Computed values

## α-cristobalite SiO2(101) with 4.9 single silanols per nm², band of the Hf-O stretch of OH bonded to Hf and Zn (one mode per cell) at the reacting site after the step Hf-O-H* + ZnEt2 → Hf-O-ZnEt* + C2H6 (earlier: HfCl4 binds at O-H and loses Cl as HCl, then H2O replaces the grafted group's Cl with OH, releasing HCl (three times)), 1.6 nm² cell
GGA-PBEsol results
remark: not checked against measurements; another conformer than in r2SCAN+rVV10; the product may have lower forms
IR intensity per cell from the dynamic dipole normal to the surface: 18 km/mol

## hydroxylated monoclinic HfO2(-111), with 2.3 terminal OH and 2.3 bridging OH per nm², band of the Si-C stretch of CH2 bonded to C and Si (one mode per cell) at the reacting site after the step O-H* + Si(nPr)Cl3 → O-Si(nPr)Cl2* + HCl, 1.3 nm² cell
GGA-PBEsol results
remark: not checked against measurements; the product may have lower forms; rough, from few k-points
integrated IR absorption intensity per cell, summed over both in-plane polarisations: 40 km/mol

## otherwise hydrogen-terminated Si(111) surface, band of the Si-H stretch of SiH bonded to three Si (one mode per cell) at the reacting site after the step Si2H6(g) → Si2H5* + H* (at two neighbouring top atoms (bare Si and bare Si)), 1.2 nm² cell
rev-vdW-DF2 results
remark: not checked against measurements; the product may have lower forms
IR intensity per cell from the dynamic dipole normal to the surface: 9.3 km/mol

## amorphous InGaZnO4 surface carrying 6.9 × 10¹⁴ OH/cm², band of the Ga-O stretch of OH bonded to Ga (one mode per cell) at the reacting site before the step O-H* + O-SiH2(NHtBu)* → (O)2SiH2* + tBuNH2 (earlier: SiH2(NHtBu)2 binds at O-H and loses NHtBu as tBuNH2), 1.2 nm² cell
r2SCAN+rVV10 results
remark: not checked against measurements; one small patch, and a learned potential made the glass
IR intensity per cell from the dynamic dipole normal to the surface: 3.6 km/mol

## β-Si3N4(10-10) with 4.5 NH2/nm² and 4.5 NH/nm², band of the Si-N stretch of NH bonded to Hf and Si (one mode per cell) at the reacting site after the step N-H* + Hf(NMe2)4 → N-Hf(NMe2)3* + HNMe2, 1.3 nm² cell
rev-vdW-DF2 results
remark: not checked against measurements; the product may have lower forms
IR intensity per cell from the dynamic dipole normal to the surface: 120 km/mol

## clean Ru(0001) surface, band of the symmetric Ru-Si stretch of SiH bonded to three Ru (one mode per cell) at the reacting site after the step SiH3(NiPr2) → SiH3* + NiPr2*, 1.0 nm² cell
GGA-PBEsol results
remark: not checked against measurements; the product may have lower forms
IR intensity per cell from the dynamic dipole normal to the surface: 1.0 km/mol

## hydroxyl-terminated α-Al2O3(0001) (15.3 μ-OH/nm²), band of the bend of OH bonded to two Al (the highest in wavenumber of 3 such; 2 modes per cell) at the reacting site after the step Ru(dmbd)(CO)3 → Ru(dmbd)(CO)2* + CO (dmbd = 2,3-dimethylbutadiene), 1.4 nm² cell
rev-vdW-DF2 results
remark: not checked against measurements; the product may have lower forms
IR intensity per cell from the dynamic dipole normal to the surface: 5.0 km/mol